{"compound": "AgBiF₅", "space_group": "C2/c, no. 15", "method": "r2SCAN", "energy above hull (E_hull) [meV per atom]": 58, "atomization energy per atom [eV/atom]": 3.37, "mass per unit volume [g/cm³]": 5.54, "SOC-corrected formation energy [eV/atom]": -1.920}
{"compound": "Ca₃Zn₂In₉", "space_group": "Immm, no. 71", "method": "r2SCAN", "formation energy from the elements [eV/atom]": -0.34}
{"compound": "LiPbVCl6", "space_group": "P312", "method": "r²SCAN+U", "E(VB) − E(VB−1) in the spin channel of the valence-band maximum [eV]": 0.04}
{"compound": "C₁₅H₁₄N₂O₄", "space_group": "C2/c, no. 15", "method": "r²SCAN+rVV10", "E(VB) − E(VB−1) [eV]": 0.00}